[DFT (r2SCAN)] InAl4P4Sb (Imm2), in the InAl4P4As lattice: bulk modulus = 96 GPa